Calculated properties

PET-MAD-S 1.6 (machine-learned potential) run on MoCaPb₂O₆ (Fm3̄m, No. 225) finished: lowest optical phonon at the zone centre (negative if imaginary) = -200.4 cm⁻¹
PBEsol run on VCoSi (F-43m) (remark: without LO-TO splitting) finished: top optical phonon = 373 cm⁻¹
r2SCAN run on Ti3V3Al2C4 (P3m1) finished: volume = 11.7 Å³ per atom
r2SCAN run on V2H (I41/amd), -3% biaxial strain in the (001) plane finished: density of states within about 0.4 eV of the Fermi level = 0.656 states/eV per atom, mean in-plane stress, positive in tension = -13.26 GPa